Simulation summary

LaSi2 in P6/mmm, spin-orbit: if heavy by linear response in r²SCAN => r2SCAN electron-phonon coupling constant λ including any spin-orbit correction 1.09